Calculations on TiVCo (Cmcm) with r2SCAN + spin-orbit coupling yield a MAE/V of 0.0091 MJ/m³, an E_MCA of 0.0023 meV per magnetic atom, an anisotropy field of 0.094 T, a magnetic hardness parameter κ of 0.44 and a theoretical limit of the magnetic energy product (BH)_max of 11 kJ/m³.

Calculations on La on Nb's site in Ba2LaNbO6 (C2/m) (in the growth that favours it most) with r2SCAN with HSE06 band edges (remark: further charges may be stable) yield an energy of defect formation with the Fermi level at the gap centre of 0.97 eV.

Calculations on CdAlCl4 (P-1) with r2SCAN+rVV10 yield a one-dimensional r.m.s. amplitude of vibration of cadmium atoms at 0 K of 0.056 Å, a one-dimensional r.m.s. amplitude of vibration of aluminum atoms at 0 K of 0.059 Å and a one-dimensional r.m.s. amplitude of vibration of chlorine atoms at 0 K of 0.068 Å.

Calculations on mobile holes (h⁺) in monoclinic RhBr3 (C2/m, No. 12) with HSE06 + spin-orbit coupling yield a 300 K Seebeck coefficient when doped to 1e+18 carriers per cubic centimeter of 669 μV/K, a 300 K Seebeck coefficient when doped to 1e+19 carriers per cubic centimeter of 472 μV/K, a 300 K Seebeck coefficient when doped to 1e+20 carriers per cubic centimeter of 283 μV/K and a 300 K Seebeck coefficient when doped to 1e+21 carriers per cubic centimeter of 125 μV/K.

With r2SCAN + spin-orbit coupling, we obtain for tetragonal Ti2Nd2O5S2 (I4/mmm, No. 139) (remark: The undoped crystal's own electrons and holes change the coefficient by 10 μV/K or more up to 10¹⁸ per cm³ at 900 K, and the second set's often at heavier doping and lower temperature too. Those values hang on the gap, and on giving electrons and holes the same relaxation time. r2SCAN usually makes a gap too narrow. In the DFT code and without spin-orbit coupling, HSE06 gives these bands a gap of 2.03 eV) a σcc/τ at zero doping and T = 900 K of 0.00019 ×10¹⁸ per Ω m s.

Calculations on monoclinic Sn2P2S6 (P21/c, No. 14) with r2SCAN + spin-orbit coupling yield an electrical conductivity per relaxation time σ/τ of the undoped material at 900 K of 5.4e-05 ×10¹⁸ per Ω m s.

Calculations on tungsten on the antimony site (W_Sb) in trigonal TiScSbO6 (P-31c, No. 163) (at the chemical potential limit most favorable to the defect) with r2SCAN with HSE06 band edges yield an energy of defect formation with the Fermi level at the gap centre of -0.81 eV.

Calculations on antisite silicon on the niobium sublattice (Si_Nb) in tetragonal K4Nb8SiO34P4 (P-4m2, No. 115) (4i site at (0.32, 0.32, 0.5), under the growth conditions most favorable for the defect) with r2SCAN with HSE06 band edges (remark: By its imaginary polar vibration the perfect crystal would distort at 0 K, and these numbers are for the undistorted form) yield an energy of defect formation with the Fermi level at the gap centre of 1.18 eV.

With DFT (r2SCAN), we obtain for tetragonal Pt2PdLa (P4/mmm, No. 123) a platinum electric field gradient (Vzz) of -19.3 ×10²¹ V/m² and an electric field gradient asymmetry η at the platinum nucleus of 0.21.

With DFT (r2SCAN), we obtain for double perovskite WZnSr2O6 (P21/c, No. 14) an rms thermal displacement of W atoms parallel to c at 298 K of 0.059 Å.

Calculations on tetragonal PtNi14V (P4/mmm, No. 123) with r2SCAN + spin-orbit coupling yield an orbital magnetic moment of platinum with spins along c of 0.066 μ_B and a m_orb(Pt) for M ∥ [110] of 0.093 μ_B.

Calculations on monoclinic C11H9N3O2S (P21, No. 4) with r2SCAN+rVV10 shifted to the HSE06 gap yield a photon energy hν at the 10 per micron onset of direct absorption of 2.06 eV and an α_dir(589 nm) of 8.4 per μm.

With r2SCAN + spin-orbit coupling, we obtain for mobile holes (h⁺) in hexagonal AuLaSb (P63/mmc, No. 194) (remark: The undoped crystal's own electrons and holes change the coefficient by 10 μV/K or more up to 10²⁰ per cm³ at 300 K, up to 10²⁰ at 600 K and up to 10²⁰ at 900 K, and the second set's often at heavier doping and lower temperature too. Those values, of which some even have their sign reversed, hang on the overlap, and on giving electrons and holes the same relaxation time. r2SCAN can close a real gap) a 600 K Seebeck coefficient when doped to 1e+18 carriers per cubic centimeter of 13 μV/K, a 600 K Seebeck coefficient when doped to 1e+19 carriers per cubic centimeter of 17 μV/K and a 600 K Seebeck coefficient when doped to 1e+20 carriers per cubic centimeter of 37 μV/K.

With DFT (r2SCAN), we obtain for tetragonal Ir4LaGe2 (P42/mnm, No. 136) an Ir NQCC (absolute value) of 196 MHz and a frequency of the uppermost Ir NQR line of 98.3 MHz.

With r2SCAN+rVV10, we obtain for monoclinic BiCeK2Te4 (P2/m, No. 10) a net magnetization of 0.00 μ_B/atom.

Calculations on amorphous antimony-tellurium-selenium (18 at.% Sb, 76 at.% Te and 6 at.% Se) with DFT (r2SCAN) yield an εs of 37.808.

Calculations on orthorhombic InSmBa2Te5 (Cmc21, No. 36) (geometry from r2SCAN plus rVV10 nonlocal correlation) with r2SCAN+U, with Sm³⁺ and U = 5 eV yield a computed band gap of 0.32 eV.

With r2SCAN + spin-orbit coupling, we obtain for monoclinic Pt4Rh2V (C2/m, No. 12) an orbital moment per V atom for M ∥ [0.38 0 1] of 0.012 μ_B, an orbital moment per Rh atom for M ∥ [0.38 0 1] of 0.007 μ_B, an orbital moment per V atom for M ∥ [1 0 −0.57] of 0.020 μ_B and an orbital moment per Rh atom for M ∥ [1 0 −0.57] of 0.005 μ_B.

With DFT (r2SCAN), we obtain for orthorhombic Pt5RuHf2 (Pbam, No. 55) a ruthenium electric field gradient (Vzz) of -3.11 ×10²¹ V/m², an electric field gradient asymmetry η at the ruthenium nucleus of 0.05, a Ru NQCC (absolute value) of 34.6 MHz and a frequency of the uppermost Ru NQR line of 10.4 MHz.

Calculations on rhombohedral PtIrNi2 (R-3m, No. 166) with r2SCAN + spin-orbit coupling yield an orbital magnetic moment of nickel with spins along c of 0.044 μ_B, a m_orb(Ni) for M ∥ a of 0.014 μ_B and a m_orb(Pt) for M ∥ a of 0.053 μ_B.

With DFT (r2SCAN), we obtain for BaAg2Au (R3m) an Au NQCC (absolute value) of 301 MHz and a frequency of the uppermost Au NQR line of 150 MHz.

Calculations on La3Pd4P4 (Immm) with DFT (r2SCAN) yield an a* value of 1 and a color parameter b* of 5.

Calculations on rhombohedral TaEuBa2O6 (R-3, No. 148) (temp. 300 K) with DFT (r2SCAN) yield a 3rd-order/2nd-order force ratio in percent for thermal displacements with classical statistics of 16, a four-phonon percentage of the total scattering rate of heat-carrying phonons of 28 and a 100 × κC/(κP + κC) of 27.

Calculations on monoclinic BiLa3O3 (C2/m, No. 12) with r2SCAN shifted to the HSE06 gap yield an α_dir(589 nm) of 9.4 per μm.

With r2SCAN + spin-orbit coupling, we obtain for orthorhombic TaCu2RbTe4 (Ama2, No. 40) (remark: The undoped crystal's own electrons and holes change the coefficient by 10 μV/K or more up to 10¹⁸ per cm³ at 900 K, and the second set's often at heavier doping and lower temperature too. Those values hang on the gap, and on giving electrons and holes the same relaxation time. r2SCAN usually makes a gap too narrow. HSE06 gives these bands a gap of 1.70 eV) an electrical conductivity per relaxation time σ/τ of the undoped material at 600 K of 3.3e-05 ×10¹⁸ per Ω m s.

With r2SCAN+rVV10, we obtain for monoclinic RhSr6N (C2/m, No. 12) an electric field gradient asymmetry η at the rhodium nucleus of 0.30, a nitrogen electric field gradient (Vzz) of 0.42 ×10²¹ V/m², an electric field gradient asymmetry η at the nitrogen nucleus of 0.23, a N NQCC (absolute value) of 0.205 MHz and a frequency of the uppermost N NQR line of 0.166 MHz.

Calculations on monoclinic Pt2Pd6Ni (C2/m, No. 12) with r2SCAN + spin-orbit coupling yield an E_MCA of 2.7 meV per magnetic atom.

Calculations on La6IrPt2N (P21/c) with DFT (r2SCAN) yield an iridium electric field gradient (Vzz) of 6.96 ×10²¹ V/m², an electric field gradient asymmetry η at the iridium nucleus of 0.76, an Ir NQCC (absolute value) of 137 MHz and a frequency of the uppermost Ir NQR line of 75.0 MHz.

With DFT (r2SCAN), we obtain for tetragonal IrRh2Fe (I-4m2, No. 119) an iridium electric field gradient (Vzz) of 2.57 ×10²¹ V/m², an electric field gradient asymmetry η at the iridium nucleus of 0.44, an Ir NQCC (absolute value) of 50.7 MHz and a frequency of the uppermost Ir NQR line of 26.2 MHz.

With DFT (r2SCAN), we obtain for the 197Au Mössbauer spectrum of La6FeAu2 (P21/c) an electric quadrupole splitting at the gold nucleus of 1.24 mm/s, a gold electric field gradient (Vzz) of 10.6 ×10²¹ V/m² and an electric field gradient asymmetry η at the gold nucleus of 0.81.

With r2SCAN + spin-orbit coupling, we obtain for orthorhombic Co5Mg2B4 (Fmmm, No. 69) a MAE/V of 0.22 MJ/m³ and an E_MCA of 0.076 meV per magnetic atom.

Calculations on Mg2Pt5Au (Pbam) with DFT (r2SCAN) yield an Au NQCC (absolute value) of 164 MHz and a frequency of the uppermost Au NQR line of 82.1 MHz.